Calculated properties

| formula | space group | system | theory | remark | specific surface energy [J m-2] | experimental value |
|---|---|---|---|---|---|---|
| hexagonal SnPdU | P63/mmc | (10-10) surface, 17.0-Å-thick slab | r2SCAN meta-GGA | - | 1.27 | - |
| orthorhombic W3B | Cmcm | (010) surface, 4.6-Å-thick slab | GGA-PBEsol | - | 3.46 | - |
| SrPtZn | P4/nmm | (100) surface, 10.8 Å film | HSE06 hybrid DFT | doubtful: it includes the strain energy of another functional's geometry | 0.81 | - |
| tetragonal Cu2NiMn | I4/mmm | (100) surface, 7.0-Å-thick slab | MACE-MPA-0 (machine-learned potential) | - | 1.70 | - |
| Cs2OsO2Cl4 | I4/mmm | (100) surface, 14.4 Å film | SG4 | doubtful: it includes the strain energy of another functional's geometry | 0.07 | - |
| orthorhombic TaRb3Se2Po2 | Fmm2 | (110) surface, 8.5-Å-thick slab | HSE12 | doubtful: it includes the strain energy of another functional's geometry | 0.14 | - |
| monoclinic Au6RuHf2 | C2/m | (001) surface, 6.2-Å-thick slab | DFT-LDA | doubtful: it includes the strain energy of another functional's geometry | 2.20 | - |
| trigonal Cd2MgS2Te | P3m1 | (11-20) surface, 6.4-Å-thick slab | HSE06 hybrid DFT | - | 0.34 | - |
| rhombohedral Mo4Ti | R-3m | (0001) surface, 18.1-Å-thick slab | PET-OMAD-S (machine-learned potential) | - | 3.03 | - |
| Fe2Pt2Pd5 | C2/m | (100) surface, 8.2 Å film | HSE06 hybrid DFT | doubtful: it includes the strain energy of another functional's geometry | 1.72 | - |
| monoclinic ZnLa2Si | P21/m | (010) surface, 8.2-Å-thick slab | r²SCAN+SOC | doubtful: it includes the strain energy of another functional's geometry | 0.99 | - |
| LaPtPdIn | P-6m2 | (11-20) surface, 9.2 Å film | r2SCAN meta-GGA | - | 1.11 | - |
| MnIr2Al3 | P4/mmm | (101) surface, 11.2 Å film | SevenNet-l3i5 (machine-learned potential) | - | 1.88 | - |
| trigonal InZnNi4Hf2 | P-3m1 | (10-10) surface, 7.2-Å-thick slab | GGA-PBEsol | - | 2.36 | - |
| TaW2MoN4 | P-6m2 | (11-20) surface, 7.1 Å film | HSEsol+SOC | doubtful: it includes the strain energy of another functional's geometry | 3.03 | - |
| K2ZrF6 | C2/c | (010) surface, 11.4 Å film | DFT-LDA | doubtful: it includes the strain energy of another functional's geometry | 0.38 | - |
| hexagonal CuSrGe | P-6m2 | (11-20) surface, 8.3-Å-thick slab | r2SCAN meta-GGA | - | 1.01 | - |
| orthorhombic Al3P2Sb | Imm2 | (100) surface, 12.1-Å-thick slab | GGA-PBEsol | - | 0.77 | - |
| HfCrP | P-62m | (10-10) surface, 11.4 Å film | GGA-PBEsol | - | 2.64 | - |
| tetragonal AlCuNi | I4mm | (110) surface, 10.3-Å-thick slab | DFT-LDA | doubtful: it includes the strain energy of another functional's geometry | 2.02 | - |
| Rh4NiZn | C2/m | (010) surface, 11.8 Å film | HSE06 hybrid DFT | doubtful: it includes the strain energy of another functional's geometry | 2.48 | - |
| orthorhombic NiPt3Co4 | Immm | (010) surface, 3.7-Å-thick slab | HISS | doubtful: it includes the strain energy of another functional's geometry | 1.78 | - |
| monoclinic CdSbO2Cl | P21/m | (010) surface, 8.0-Å-thick slab | HSE06 hybrid DFT | - | 0.38 | - |
| monoclinic Cu2Au4Ba3 | C2/m | (010) surface, 6.9-Å-thick slab | GGA-PBEsol | - | 0.76 | - |
| 4H-Ag | - | (10-11) surface, 4.2-Å-thick slab | r²SCAN+D3(BJ) | - | 1.28 | Ag (Fm-3m): mean surface energy 1.14 J/m² (crystal-vapor) |
| tetragonal Pt3Ru | P4/mmm | (110) surface, 9.7-Å-thick slab | GGA-PBEsol | - | 2.57 | - |
| B1 AmP | - | (001) surface, 8.4-Å-thick slab | GGA-PBEsol | - | 0.91 | - |
| tetragonal Cu2LaP2 | P4/nmm | (100) surface, 4.2-Å-thick slab | r2SCAN meta-GGA | - | 0.87 | - |
| monoclinic Ga6P5Sb | Cm | (010) surface, 5.9-Å-thick slab | mBEEF | doubtful: it includes the strain energy of another functional's geometry | 0.89 | - |
| TiNbSb | P4/nmm | (001) surface, 17.6 Å film | HSE06 hybrid DFT | doubtful: it includes the strain energy of another functional's geometry | 2.89 | - |
| cubic HgYb | Pm-3m | (110) surface, 7.8-Å-thick slab | HSE06 hybrid DFT | doubtful: it includes the strain energy of another functional's geometry | 0.70 | - |
| RbCaBrI2 | P21/m | (010) surface, 4.6 Å film | GGA-PBEsol | - | 0.15 | - |